GaIn2BAs4 in Pmm2, neutral Ga on the B site (Ga_B), 32-atom host supercell, chemical potentials taken from the elemental phases; MACE-MPA-0 (machine-learned potential); defect formation energy -1.7 eV
ordered Sn0.1875Si0.8125 in Cm, neutral Si monovacancy (V_Si) (site 13 of 13), Sn-rich environment, 48 atoms per supercell; HSE06 (remark: doubtful: it includes the strain energy of another functional's geometry); defect formation energy 4.1 eV
AlAgY in P31m, neutral Y monovacancy (V_Y), 54-atom host supercell, chemical potentials taken from the elemental phases; PBEsol; defect formation energy 3.0 eV
SnW3S7Se in P3m1, neutral W monovacancy (V_W) (site 2 of 3), 36-atom host supercell, chemical potentials taken from the elemental phases; r²SCAN+rVV10; defect formation energy 5.4 eV
ordered SnS1.5Te0.5, neutral S monovacancy (V_S) (site 1 of 2) in a sheet, 36-atom host supercell, chemical potentials taken from the elemental phases; LDA (remark: doubtful: it includes the strain energy of another functional's geometry); defect formation energy 1.5 eV
Zn4HgMgS6 in P3m1, neutral Mg on the Zn site (Mg_Zn) (site 4 of 4), 36-atom host supercell, chemical potentials taken from the elemental phases; MACE-MPA-0 (machine-learned potential); defect formation energy -1.2 eV
BiPd2La2 in P4/mbm, neutral Bi on the Pd site (Bi_Pd), 30-atom host supercell, chemical potentials taken from the elemental phases; HSE06 (remark: doubtful: it includes the strain energy of another functional's geometry); defect formation energy 0.6 eV
CuAg3Ba4 in Pmm2, neutral Ba monovacancy (V_Ba) (next to 3 Ag and 4 Cu), 32-atom host supercell, chemical potentials taken from the elemental phases; PET-MAD-S 1.6 (machine-learned potential); defect formation energy 1.7 eV
Ta6CN2 in P-3m1, neutral C on the N site (C_N), 36-atom host supercell, chemical potentials taken from the elemental phases; SCAN+rVV10 (remark: doubtful: it includes the strain energy of another functional's geometry); defect formation energy 0.5 eV
GaAuSc in P-6m2, neutral Sc monovacancy (V_Sc) (site 1 of 2), 36-atom host supercell, chemical potentials taken from the elemental phases; rev-vdW-DF2 (remark: doubtful: it includes the strain energy of another functional's geometry); defect formation energy 2.7 eV
GaZn2V in P4/mmm, neutral vanadium on the Zn site, 32-atom host supercell, chemical potentials taken from the elemental phases; PBEsol; defect formation energy 0.5 eV
HfGe3Si2N8 in C2/m, neutral Ge on the Si site (Ge_Si), 28-atom host supercell, chemical potentials taken from the elemental phases; SevenNet-l3i5+D3(BJ) (machine-learned potential); defect formation energy 2.3 eV
Ag4Cu3 in I4mm, neutral Cu vacancy (site 2 of 3), 35-atom cell, Ag-rich; r²SCAN; defect formation energy 0.6 eV
ordered InP0.25As0.5Sb0.25 in P-4m2, neutral interstitial Sb (Sb_i), 32-atom host supercell, chemical potentials taken from the elemental phases; PET-OMat-S (machine-learned potential); defect formation energy 2.3 eV
Ga7P4AsSb2 in Cm, neutral As-on-Sb antisite (site 2 of 2), 28-atom cell, from the pure elements; WC (remark: doubtful: it includes the strain energy of another functional's geometry); defect formation energy -0.5 eV
PbFe2Ba3O9 in P-3m1, neutral Pb on the Fe site (Pb_Fe), 30-atom host supercell, chemical potentials taken from the elemental phases; PBEsol; defect formation energy 1.8 eV
ZrScP2 in R-3m, neutral N interstitial (N_i), 52-atom host supercell, chemical potentials taken from the elemental phases; optB88-vdW (remark: doubtful: it includes the strain energy of another functional's geometry); defect formation energy 0.9 eV
SnNiAuIn in P3m1, neutral In on the Ni site (In_Ni) (next to 2 Au, 3 In and 3 Sn), 36-atom host supercell, chemical potentials taken from the elemental phases; PBEsol; defect formation energy 1.3 eV
ordered NbWS3.5Te0.5 in P3m1, neutral S on the W site (S_W) (site 2 of 2), 36-atom host supercell, chemical potentials taken from the elemental phases; LDA (remark: doubtful: it includes the strain energy of another functional's geometry); defect formation energy 4.3 eV
ZrGaAl2 in I4/mmm, neutral Al vacancy, 36-atom cell, from the pure elements; r²SCAN; defect formation energy 2.6 eV
ordered Ga0.5Al0.5P0.75As0.25 in P1, neutral P on the As site (P_As) (next to 2 Al and 2 Ga), 32-atom host supercell, chemical potentials taken from the elemental phases; HSE06 (remark: doubtful: it includes the strain energy of another functional's geometry); defect formation energy -0.2 eV
NiAgTe2 in R-3m, neutral interstitial Ni (Ni_i), 28-atom host supercell, chemical potentials taken from the elemental phases; HSE06 (remark: doubtful: it includes the strain energy of another functional's geometry); defect formation energy -0.2 eV
Al2WV3C2 in P3m1, neutral W on the Al site (W_Al) (next to 6 Al and 6 V), 32-atom host supercell, chemical potentials taken from the elemental phases; MACE-MPA-0 (machine-learned potential); defect formation energy 0.9 eV
Ti2MgC in R-3m, neutral Mg on the Ti site (Mg_Ti), 28-atom host supercell, chemical potentials taken from the elemental phases; mBEEF (remark: doubtful: it includes the strain energy of another functional's geometry); defect formation energy 1.7 eV
Ba2Ag4BiAs3 in P-4m2, neutral Ag interstitial, 30-atom cell, from the pure elements; LDA (remark: doubtful: it includes the strain energy of another functional's geometry); defect formation energy 1.1 eV
Co2PtNi in P4/mmm, neutral Pt vacancy, 32-atom cell, from the pure elements; MACE-MPA-0 (machine-learned potential); defect formation energy 2.2 eV
Ca2ZnNSb in P4/mmm, neutral N vacancy, 30-atom cell, from the pure elements; r²SCAN; defect formation energy 1.2 eV
AlIn2BSb4 in P1, neutral In on the Al site (In_Al), 32-atom host supercell, chemical potentials taken from the elemental phases; HSE06 (remark: doubtful: it includes the strain energy of another functional's geometry); defect formation energy 0.0 eV
PtBaN in P42/mmc, neutral Pt monovacancy (V_Pt), 24-atom host supercell, chemical potentials taken from the elemental phases; HSE06 (remark: doubtful: it includes the strain energy of another functional's geometry); defect formation energy 2.7 eV
KTeOF3 in P21, neutral F monovacancy (V_F) (site 1 of 3), 24-atom host supercell, chemical potentials taken from the elemental phases; HSE06; defect formation energy 4.3 eV
TlAsTe2 in R3m, neutral As on the Te site (As_Te) (site 2 of 2), 28-atom host supercell, chemical potentials taken from the elemental phases; PBEsol; defect formation energy 0.7 eV
Al3Ag5 in Cm, neutral Ag monovacancy (V_Ag) (site 1 of 4), Ag-rich environment, 32 atoms per supercell; r²SCAN; defect formation energy 0.6 eV